Calculations on SrZn2Ga2 (No. 139) with r²SCAN yield a mean Bader atomic volume of strontium of 19.1 Å^3, a mean Bader atomic volume of zinc of 19.8 Å^3 and a mean Bader atomic volume of gallium of 21.1 Å^3. Calculations on Fe2Si2O7 (P21/c) with r2SCAN+U yield a density of states effective mass for electrons of 27 m₀, a 300 K effective density of conduction-band states N_C of 3.5e+21 cm⁻³, a splitting between the lowest CB and the next like-spin CB of 0.00 eV, a hole mass of 16 m₀, a density-of-states mass m_d* for holes of 9.2 m₀ and a valence band effective density of states N_v at room temperature of 7e+20 cm⁻³. Calculations on C30H18F12N6P2RhS6 (No. 12) with r2SCAN+rVV10 yield a per-atom electron population of the occupied Rh(4d) states of 7.7, a Rh 4d-band center vs. VBM (occupied states) of -2.83 eV, a per-atom electron population of the occupied C(2p) states of 2.4, a C 2p-band center vs. VBM (occupied states) of -6.44 eV, a per-atom electron population of the occupied P(3p) states of 0.8 and a P 3p-band center vs. VBM (occupied states) of -9.62 eV. With r2SCAN+rVV10, we obtain for Sr2ZnSbAs (No. 36) a ΔH_f of -1.06 eV per atom. With r2SCAN+rVV10, we obtain for RbYMnTe3 (No. 63) an electron m* (∥ c) of 1.4 m₀, a conduction-band effective mass along a of 1.4 m₀ and an electron effective mass along b of 9.6 m₀. Calculations on K2URuO6 (No. 225) with r²SCAN yield an abs(m_spin) on Ru (SOC) of 1.07 Bohr magnetons. Calculations on Ba3Cu2Sb4 (No. 12) with r2SCAN+rVV10 yield a ⟨ε_2^inter⟩ (800–2500 nm) of 7.3. Calculations on Ti4Si2CN (No. 164) with r²SCAN yield a ΔH_f of -1.08 eV per atom. Calculations on HfZrCu6 (No. 25) with r²SCAN yield a ⟨ε_2^inter⟩ (800–2500 nm) of 30. Calculations on Sr2MgAu3Sn4 (No. 115) with r²SCAN yield an abs(C_Q) for Mg of 4.53 MHz and a highest-frequency Mg NQR line of 1.36 MHz. With r²SCAN, we obtain for La2MgIr3Al4 (No. 115) a per-atom electron population of the occupied Al(3p) states of 2.2 and a normalized first moment of the occupied Al 3p projected density of states about E_F of -3.11 eV. With r²SCAN, we obtain for HfRhIrSn (No. 216) an orbital-resolved DOS at E_F for Hf 5d (eV⁻¹ per Hf atom) of 0.23, an orbital-resolved DOS at E_F for Rh 4d (eV⁻¹ per Rh atom) of 0.59, an orbital-resolved DOS at E_F for Ir 5d (eV⁻¹ per Ir atom) of 0.51, an orbital-resolved DOS at E_F for Sn 5s (eV⁻¹ per Sn atom) of 0.042 and an orbital-resolved DOS at E_F for Sn 5p (eV⁻¹ per Sn atom) of 0.22.